Crystal  Symmetry  Method  HSE06 bandgap shift ΔEg for +1% in-plane strain [meV]
thallium aluminum fluoride Tl3AlF6  I4/mmm  HSE06 in a strained film (on r2SCAN's cells)  68